Computed values

Crystal  Case  Method  Remark  Spin multiplicity of the lowest electronic state
gaseous Co(MeCp)(C4H6)⁻  rearranged, anion of: (butadiene)(methylcyclopentadienyl)cobalt  ωB97M-V//ωB97X-D3(BJ)  a ground state's spin is unsure  2
gaseous Fe(CO)4(PF3)⁺  cation of: tetracarbonyl(trifluorophosphine)iron  ωB97M-V//ωB97X-D3(BJ)  -  2